Simulation summary

[r2SCAN+rVV10] bare (001) surface of monoclinic HfO2, F atom (bonded to W, and to 2 Hf of the surface; one of 2 alike) of intact adsorbed WF6, at a coverage of 0.95/nm² (remark: the surface is metastable, as it has a lower form; at best metastable, as a reacted form is lower; a bond of the surface opens): bond length F-W = 2.12 Å, shortest bond length F-Hf (to the surface) = 2.36 Å, longest bond length F-Hf (to the surface) = 2.37 Å, height above the adsorbate-free surface's top heavy atom = 0.5 Å